[HISS] D88 Zr5Si3, Ga atom occupying a Si lattice site (Ga_Si), 1 in every 12 substituted: density of electronic states g(E) within roughly 0.4 eV on either side of the Fermi level = 0.352 states/eV per atom
[r²SCAN] Cu2Al3 (P-3m1), Zr substituting for Cu, 1 in 18: density of electronic states g(E) within roughly 0.4 eV on either side of the Fermi level = 0.289 states/eV per atom
[LDA] Hf4RhCu (P4/mmm), Au atom occupying a Cu lattice site (Au_Cu), 1 in every 4 substituted: density of electronic states g(E) within roughly 0.4 eV on either side of the Fermi level = 0.694 states/eV per atom
[HSE] La4InGe (P21/m), neutral La interstitial (La_i), 24-site supercell: density of electronic states g(E) within roughly 0.4 eV on either side of the Fermi level = 0.789 states/eV per atom
[r²SCAN] Sr3TiAl2O9 (P-3m1) (remark: doubtful: the average over energy may be far from the value at the Fermi level itself, and can even change the other way): density of electronic states g(E) within roughly 0.4 eV on either side of the Fermi level = 0.537 states/eV per atom
[MS0] U3As4 (I-43d): density of electronic states g(E) within roughly 0.4 eV on either side of the Fermi level = 1.681 states/eV per atom, spin polarisation near the Fermi level = 89.63 %, maximum local spin moment = 1.947 μ_B; vs experiment: ordered moment = 1.71 μB (Th3P4 type, for U)
[LDA] PtPd3Ga4 (R3), Au atom occupying a Pd lattice site (Au_Pd), 1 in every 12 substituted: density of electronic states g(E) within roughly 0.4 eV on either side of the Fermi level = 0.205 states/eV per atom
[HSE] Ti10Ga3As3 (P-62m), neutral Ti-site vacancy (V_Ti) (next to 3 As, 3 Ga and 2 Ti), 48-site supercell: density of electronic states g(E) within roughly 0.4 eV on either side of the Fermi level = 0.467 states/eV per atom
[SOGGA] MoSi2-type Ti2Pd, Hf atom occupying a Ti lattice site (Hf_Ti), 1 in every 18 substituted: density of electronic states g(E) within roughly 0.4 eV on either side of the Fermi level = 0.778 states/eV per atom
[r²SCAN+rVV10] Ti2TaMo2 (R-3m): density of electronic states g(E) within roughly 0.4 eV on either side of the Fermi level = 1.036 states/eV per atom
[rSCAN] TiCuAgF8 (P3m1): density of electronic states g(E) within roughly 0.4 eV on either side of the Fermi level = 0.153 states/eV per atom, spin polarisation near the Fermi level = -61.78 %, maximum local spin moment = 0.823 μ_B
[rMS-RPBEl] Hf7TiC6N2 (Cm): density of electronic states g(E) within roughly 0.4 eV on either side of the Fermi level = 0.146 states/eV per atom